DFT results

1. reaction Mo((CH3)3CN)2(N(CH3)2)2* → Mo(CH3C(CH2)(CH3)N)((CH3)3CN)(N(CH3)2)2* + H* on Mo(321) precovered with 5.4 Al per nm², lateral cell area: 1.67 nm²: RPBE//rev-vdW-DF2 (remark: the reactant is unbound in this method, so this means little) E_TS − E_IS, with the adsorbed reactant as initial state 0.64 eV
2. TiBr4* decomposition to TiBr3* + Br* on the Si termination of C49-TiSi2(021) in the a < c < b cell setting: optB88-vdW//rev-vdW-DF2 (remark: the same calculation in rev-vdW-DF2 missed its lab check; DFT didn't follow the whole path) E_TS − E_IS, with the adsorbed reactant as initial state 0.07 eV, saddle-point energy with respect to the gaseous reactant -0.60 eV
3. reaction Hf(N(CH3)2)(NH)* → Hf(HN(CH3)2)N* on Hf/N-terminated HfN(100): r²SCAN+rVV10//rev-vdW-DF2 (remark: the same calculation in rev-vdW-DF2 missed its lab check; the program warned about an electronic state) E_TS − E_IS, with the adsorbed reactant as initial state 2.29 eV
4. formation of cyclo[CH2CHCHCHCH2CHCHCH]* and H* from cyclo[CH2CH2CHCHCH2CHCHCH]* on the Si termination of PtSi(011) (lattice constants b < a < c): r²SCAN+rVV10//rev-vdW-DF2 (remark: the same calculation in rev-vdW-DF2 missed its lab check; the surface itself rearranges) E_TS − E_IS, with the adsorbed reactant as initial state 0.92 eV